Simulation summary

## TcVCa2O6 (P2_1/c)
r²SCAN+U results
crystal density: 4.83 g/cm^3
formation energy with respect to competing phases: 7 meV atom⁻¹

## FeLiF4 (Cmc2_1)
r²SCAN+U results
crystal density: 3.24 g/cm^3

## ZrCo2Ge (Fm-3m)
r2SCAN results
crystal density: 8.51 g/cm^3
formation energy with respect to competing phases: 87 meV atom⁻¹
cohesive energy E_c: 5.18 eV per atom
DOS at E_F: 0.18 per eV per atom

## WVSr2O6 (I4/m)
r²SCAN+U results
crystal density: 6.82 g/cm^3
formation energy with respect to competing phases: 5 meV atom⁻¹

## TiNiLu2O6 (R3)
r²SCAN+U results
crystal density: 7.96 g/cm^3
formation energy with respect to competing phases: 43 meV atom⁻¹

## GaCo8Fe3 (Immm)
PBE results
crystal density: 8.57 g/cm^3
formation energy with respect to competing phases: 51 meV atom⁻¹
cohesive energy E_c: 4.84 eV per atom
DOS at E_F: 1.09 per eV per atom

## CaBrCl (P2/m)
PBE results
crystal density: 2.45 g/cm^3
formation energy with respect to competing phases: 5 meV atom⁻¹
cohesive energy E_c: 3.83 eV per atom

## VTaB2 (Amm2), nonmagnetic calculation
r2SCAN results
crystal density: 10.35 g/cm^3
cohesive energy E_c: 7.12 eV per atom
DOS at E_F: 0.25 per eV per atom

## CrPdKF6 (Pmmm)
r²SCAN+U results
crystal density: 3.81 g/cm^3
formation energy with respect to competing phases: 51 meV atom⁻¹

## NiTiO3 (R3c)
r²SCAN+U results
crystal density: 5.08 g/cm^3
formation energy with respect to competing phases: 10 meV atom⁻¹
experiment: NiTiO3 (hexagonal, R-3): density 5 g/cm³ (298 K)

## SbSF (Pmc2_1)
r²SCAN+D4 results
crystal density: 4.44 g/cm^3
formation energy with respect to competing phases: 64 meV atom⁻¹

## BiLaBr6 (R3)
PBE results
crystal density: 3.80 g/cm^3
formation energy with respect to competing phases: 9 meV atom⁻¹
cohesive energy E_c: 3.27 eV per atom

## rhombohedral CaC6
r²SCAN+rVV10 results
crystal density: 2.59 g/cm^3
cohesive energy E_c: 7.00 eV per atom
DOS at E_F: 0.20 per eV per atom

## Fe2SrN3 (P2_1/c)
r2SCAN results
crystal density: 4.47 g/cm^3
formation energy with respect to competing phases: 126 meV atom⁻¹
cohesive energy E_c: 4.57 eV per atom

## BaCo2As2O8 (P-1)
PBE results
crystal density: 5.00 g/cm^3
formation energy with respect to competing phases: 78 meV atom⁻¹
cohesive energy E_c: 4.73 eV per atom

## NiFeO4H (Pc)
r²SCAN+rVV10 results
crystal density: 5.19 g/cm^3
formation energy with respect to competing phases: 42 meV atom⁻¹
cohesive energy E_c: 4.59 eV per atom

## Bi2O3 (Pmc2_1), nonmagnetic calculation
r2SCAN results
crystal density: 9.69 g/cm^3
cohesive energy E_c: 3.82 eV per atom
experiment: Bi2O3 (P21/c): density 9.33 g/cm³ (296.45 K), cohesive energy 1735.6 kJ/mol (298 K, enthalpy of atomisation at 298.15 K)

## AlPt3Mg2 (P4/mmm)
r2SCAN results
crystal density: 12.09 g/cm^3
cohesive energy E_c: 5.00 eV per atom
DOS at E_F: 0.27 per eV per atom

## YCrAc2O6 (P21/c)
r²SCAN+U results
crystal density: 8.13 g/cm^3
formation energy with respect to competing phases: 40 meV atom⁻¹

## Ni2Co2GdB4 (Pmmn)
r2SCAN results
crystal density: 8.21 g/cm^3
cohesive energy E_c: 5.69 eV per atom
DOS at E_F: 0.432 per eV per atom

## PdHgF6 (R-3)
r2SCAN results
crystal density: 6.30 g/cm^3
formation energy with respect to competing phases: -44 meV atom⁻¹
cohesive energy E_c: 2.77 eV per atom

## Zn4KP3 (R-3m)
PBE results
crystal density: 3.99 g/cm^3
formation energy with respect to competing phases: -10 meV atom⁻¹
cohesive energy E_c: 2.29 eV per atom

## Pt3Hf3Sc2C (P6_3/mcm)
r2SCAN results
crystal density: 13.16 g/cm^3
cohesive energy E_c: 6.82 eV per atom
DOS at E_F: 0.847 per eV per atom

## V5B2P (I4/mcm)
PBE results
crystal density: 5.86 g/cm^3
formation energy with respect to competing phases: -94 meV atom⁻¹
cohesive energy E_c: 6.22 eV per atom
DOS at E_F: 0.30 per eV per atom